Computed values

Ge2Sb2Te5 [Cm], ε_[001] = -1.2%, uniaxial
functional: PBEsol
calculated band gap: 0.00 eV
experiment: unstrained Ge2Sb2Te5 (amorphous): optical gap = 0.7 eV (approximate)

TaMoIrAg [Pmm2]
functional: PBE
volume: 16.1 Å³/atom

Co2Pt6Zn4Si3 [Cmcm]
functional: PBE
volume: 15.0 Å³/atom

CsKH6SnO6 [R3], biaxially strained by +3% in the (0001) plane
functional: PBE
mean electron effective mass: 0.44 m_e